Calculated properties

Q: What does PET-OMAD-S+D3(BJ) (machine-learned potential) give for W2S3Se [P3m1] (+1% biaxial strain in the (0001) plane)?
A: The mean atomic volume is 17.3 A^3/atom.